DFT results

We ran r2SCAN on an O atom (bonded to 3 Ga; 3.07 Å from the defect) at an O vacancy holding one H (charge -1; as H on metal; the missing O was bonded to 2 Ga and 2 Zn; nearest metals Ga at 1.4 Å, Ga at 1.7 Å, Ga at 2.1 Å, Ga at 3.0 Å and Ga at 3.6 Å) in amorphous Ga-Zn mixed oxide with a molar Ga-to-Zn ratio of 5:1 (remark: not checked against measurements; a learned potential made the glass; metals trap two of the electrons, and in HSE06 such forms are almost never as stable as charge +1; without the cell's charged background, about 0.2 eV higher per unit of positive charge; with the core hole its sign may differ) and found that its initial-state O 1s core-level shift (CLS) from the mean O binding energy in the defect-free film is -0.35 eV and its initial-state O 1s core-level shift (CLS) from the same atom's binding energy in the pristine structure is -0.11 eV.
When an O atom (of a hydroxyl; neighbours Ga at 1.96 Å (which has 3 O), Zn at 1.99 Å (4 O), In at 2.30 Å (5 O); H at 1.035 Å; 1.04 Å from the defect) at an O vacancy holding two H (charge +2; as one H on metal and a hydroxyl; the missing O was bonded to 2 In and 2 Ga; nearest metals Ga at 1.8 Å, Ga at 2.2 Å, In at 2.4 Å, In at 2.5 Å and Zn at 3.5 Å) in non-crystalline In–Ga–Zn oxide with [In]:[Ga]:[Zn] = 4:2:3 is calculated with r2SCAN (remark: not checked against measurements; a learned potential made the glass; without the cell's charged background, about 0.2 eV higher per unit of positive charge; with the core hole its sign may differ), the initial-state O 1s core-level shift (CLS) from the mean O binding energy in the defect-free film is 1.39 eV and the initial-state O 1s core-level shift (CLS) from the same atom's binding energy in the pristine structure is 1.80 eV.
When an O atom (bonded to 3 Ga; 3.50 Å from the defect) at an O vacancy holding two H (charge +2; as one H on metal and a hydroxyl; the missing O was bonded to 1 In and 3 Ga; nearest metals Ga at 1.9 Å, Ga at 2.2 Å, Ga at 2.3 Å, In at 2.5 Å and Ga at 3.6 Å) in amorphous In-Ga oxide (In:Ga = 1:5) is calculated with r2SCAN (remark: not checked against measurements; a learned potential made the glass; without the cell's charged background, about 0.2 eV higher per unit of positive charge; with the core hole its sign may differ), the initial-state O 1s core-level shift (CLS) from the mean O binding energy in the defect-free film is -0.55 eV and the initial-state O 1s core-level shift (CLS) from the same atom's binding energy in the pristine structure is 0.15 eV.
We ran r2SCAN on an O atom (bonded to 1 In and 2 Ga; to 1 In, 2 Ga and 1 Zn without the defect; 1.90 Å from the defect) at interstitial H (charge +1; as a hydroxyl; nearest metals Ga at 2.4 Å, In at 2.6 Å, In at 2.7 Å, In at 2.9 Å and In at 3.0 Å) in non-crystalline In–Ga–Zn oxide with [In]:[Ga]:[Zn] = 1:2:1 (remark: not checked against measurements; a learned potential made the glass; without the cell's charged background, about 0.2 eV higher per unit of positive charge; with the core hole its sign may differ) and found that its initial-state O 1s core-level shift (CLS) from the mean O binding energy in the defect-free film is 0.06 eV and its initial-state O 1s core-level shift (CLS) from the same atom's binding energy in the pristine structure is 0.00 eV.